DFT results

## [Ge(C2H5O2)(OH)3]⁰(aq), tetrahedral, singlet, ligand bound by 1 alcohol O, protonated at alcohol O; ligand, in any protonation state: ethylene glycol
B3LYP-D4/C-PCM with 12 explicit outer waters results
mean bond length from Ge to the ligand's alcohol O: 1.787 Å
mean Ge–OH bond distance: 1.768 Å
hydrogen-bond number NHB (donor: solute, acceptor: outer waters): 4
H-bond count with outer waters (solute as acceptor): 5